Computed values

crystal, space group, method, ΔH_f [eV per atom]
beta-NbPt3, -, r2SCAN, -0.73
Cs2In2(Te4O10)(TeO3)2, P-1, LAK, -1.48